Formula, Symmetry, Method, Result
Yb2H2BrCl, P4mm, PBEsol, modulus of rigidity (Hill average) 24.94 GPa; aggregate Young's modulus Y (VRH) 60.80 GPa; mixing enthalpy with respect to P4/nmm YbHCl and P4/nmm YbHBr 5.048 meV per atom; ν_VRH 0.219; longitudinal sound velocity vl (polycrystalline) 3.011 km/s; S-wave velocity of the polycrystalline material 1.806 km/s
Ba2GaSe, Cmcm, PET-OMAD-S (machine-learned potential), modulus of rigidity (Hill average) 14.51 GPa; aggregate Young's modulus Y (VRH) 37.34 GPa; ν_VRH 0.287; longitudinal sound velocity vl (polycrystalline) 3.136 km/s; S-wave velocity of the polycrystalline material 1.715 km/s; Debye temperature from elastic constants 173.0 K
TiAlPt10P2, I4/mmm, MACE-MPA-0 (machine-learned potential), modulus of rigidity (Hill average) 65.29 GPa; aggregate Young's modulus Y (VRH) 178.2 GPa; ω_max(Γ) of the simulation cell 340.6 1/cm; mixing enthalpy with respect to P4/mmm TiPt5P and P4/mmm AlPt5P 2.225 meV per atom; ν_VRH 0.364; longitudinal sound velocity vl (polycrystalline) 4.347 km/s
Ti3Cu2AgS8, R-3m, PET-MAD-S 1.6 (machine-learned potential), modulus of rigidity (Hill average) 29.87 GPa; aggregate Young's modulus Y (VRH) 80.46 GPa; C11 137.2 GPa; C12 58.92 GPa; C13 62.26 GPa; C33 147.1 GPa
Nb5WMn4, P4/mmm, SevenNet-0 (machine-learned potential), modulus of rigidity (Hill average) 28.75 GPa; aggregate Young's modulus Y (VRH) 82.75 GPa; C11 332.0 GPa; C12 182.0 GPa; C13 184.6 GPa; C33 281.8 GPa
Sr2N2Cl, C2/c, PET-OMat-S (machine-learned potential), modulus of rigidity (Hill average) 21.16 GPa; aggregate Young's modulus Y (VRH) 53.94 GPa; ν_VRH 0.275; longitudinal sound velocity vl (polycrystalline) 4.195 km/s; S-wave velocity of the polycrystalline material 2.339 km/s; Debye temperature from elastic constants 283.3 K
ordered Sr0.25Ca0.75O3, C2, MACE-MPA-0 (machine-learned potential), modulus of rigidity (Hill average) 26.84 GPa; aggregate Young's modulus Y (VRH) 71.61 GPa; ω_max(Γ) of the simulation cell 865.9 1/cm; mixing enthalpy with respect to Aea2 SrO3 and Aea2 CaO3 0.789 meV per atom; ν_VRH 0.334; longitudinal sound velocity vl (polycrystalline) 5.829 km/s
Cd2HgSe2Te, Cm, Stillinger-Weber (force field), modulus of rigidity (Hill average) 22.87 GPa; aggregate Young's modulus Y (VRH) 59.34 GPa; ν_VRH 0.297; longitudinal sound velocity vl (polycrystalline) 3.464 km/s; S-wave velocity of the polycrystalline material 1.860 km/s; Debye temperature from elastic constants 199.5 K
Ba5Ag, P4/mmm, MACE-MPA-0 (machine-learned potential), modulus of rigidity (Hill average) 6.84 GPa; aggregate Young's modulus Y (VRH) 17.32 GPa; C11 28.43 GPa; C12 4.26 GPa; C13 7.46 GPa; C33 17.33 GPa
CuPdCo8Ni, Cm, PET-OMat-S (machine-learned potential), modulus of rigidity (Hill average) 81.60 GPa; aggregate Young's modulus Y (VRH) 212.6 GPa; ω_max(Γ) of the simulation cell 260.9 1/cm; mixing enthalpy with respect to C2/m Pd2Co8Ni and C2/m Cu2Co8Ni -3.508 meV per atom; ν_VRH 0.302; longitudinal sound velocity vl (polycrystalline) 5.573 km/s
Ti8Ni2CuAg, I4/mmm, EAM (force field), modulus of rigidity (Hill average) 31.21 GPa; aggregate Young's modulus Y (VRH) 85.14 GPa; ω_max(Γ) of the simulation cell 293.1 1/cm; mixing enthalpy with respect to P4/mmm Ti4NiCu and P4/mmm Ti4NiAg 20.55 meV per atom; ν_VRH 0.364; longitudinal sound velocity vl (polycrystalline) 5.041 km/s
Sc5TiIn6, Immm, MACE-MPA-0 (machine-learned potential), modulus of rigidity (Hill average) 38.67 GPa; aggregate Young's modulus Y (VRH) 96.89 GPa; ν_VRH 0.253; longitudinal sound velocity vl (polycrystalline) 4.404 km/s; S-wave velocity of the polycrystalline material 2.533 km/s; Debye temperature from elastic constants 298.5 K
Ca3AlO, Pm-3m, PET-OMat-S (machine-learned potential), modulus of rigidity (Hill average) 33.57 GPa; aggregate Young's modulus Y (VRH) 82.38 GPa; C11 77.54 GPa; C12 36.69 GPa; C44 46.83 GPa; ν_VRH 0.227
Ru7Ni3, P-6m2, MACE-MPA-0 (machine-learned potential), modulus of rigidity (Hill average) 153.6 GPa; aggregate Young's modulus Y (VRH) 387.9 GPa; C11 534.3 GPa; C12 178.2 GPa; C13 150.2 GPa; C33 442.4 GPa
PtPdNi2Si2Ge2, Pm, MACE-MPA-0 (machine-learned potential), modulus of rigidity (Hill average) 57.17 GPa; aggregate Young's modulus Y (VRH) 151.0 GPa; ω_max(Γ) of the simulation cell 354.9 1/cm; mixing enthalpy with respect to Pm PtPdNi2Ge4 and Pm PtPdNi2Si4 10.25 meV per atom; ν_VRH 0.321; longitudinal sound velocity vl (polycrystalline) 4.913 km/s
MgY2S3, P-3m1, PET-OMAD-S (machine-learned potential), modulus of rigidity (Hill average) 43.68 GPa; aggregate Young's modulus Y (VRH) 112.4 GPa; C11 135.5 GPa; C12 54.03 GPa; C13 68.63 GPa; C33 136.8 GPa
La5As4S, I4/mmm, PET-OMat-S (machine-learned potential), modulus of rigidity (Hill average) 37.69 GPa; aggregate Young's modulus Y (VRH) 95.21 GPa; C11 114.5 GPa; C12 62.79 GPa; C13 22.92 GPa; C33 156.4 GPa
AlInN2, P4/mmm, r2SCAN, modulus of rigidity (Hill average) 143.2 GPa; aggregate Young's modulus Y (VRH) 353.2 GPa; mixing enthalpy with respect to Fm-3m InN and Fm-3m AlN 323.0 meV per atom; ν_VRH 0.233; longitudinal sound velocity vl (polycrystalline) 7.921 km/s; S-wave velocity of the polycrystalline material 4.672 km/s
LiNbCoAl, F-43m, PBEsol, modulus of rigidity (Hill average) 100.3 GPa; aggregate Young's modulus Y (VRH) 247.6 GPa; C11 263.3 GPa; C12 101.1 GPa; C44 115.6 GPa; ν_VRH 0.234
Ir3CoSi2, Pmc2_1, SevenNet-l3i5 (machine-learned potential), modulus of rigidity (Hill average) 68.99 GPa; aggregate Young's modulus Y (VRH) 189.2 GPa; ν_VRH 0.371; longitudinal sound velocity vl (polycrystalline) 4.809 km/s; S-wave velocity of the polycrystalline material 2.179 km/s; Debye temperature from elastic constants 309.7 K
Rh2Co3, R-3m, SevenNet-l3i5 (machine-learned potential), modulus of rigidity (Hill average) 91.14 GPa; aggregate Young's modulus Y (VRH) 240.1 GPa; C11 376.9 GPa; C12 166.5 GPa; C13 119.0 GPa; C33 404.6 GPa
In3PSb2, Cm, MACE-MPA-0 (machine-learned potential), modulus of rigidity (Hill average) 17.88 GPa; aggregate Young's modulus Y (VRH) 47.35 GPa; ν_VRH 0.324; Vickers hardness (empirical model) 2.700 GPa; longitudinal sound velocity vl (polycrystalline) 3.620 km/s; S-wave velocity of the polycrystalline material 1.846 km/s
YAlCO, P6_3mc, MACE-MPA-0 (machine-learned potential), modulus of rigidity (Hill average) 96.06 GPa; aggregate Young's modulus Y (VRH) 240.1 GPa; C11 302.4 GPa; C12 102.0 GPa; C13 97.81 GPa; C33 246.4 GPa
Y3Ru2Ni, P4/mmm, PET-OMat-S (machine-learned potential), modulus of rigidity (Hill average) 39.00 GPa; aggregate Young's modulus Y (VRH) 103.3 GPa; C11 180.3 GPa; C12 56.92 GPa; C13 63.49 GPa; C33 158.1 GPa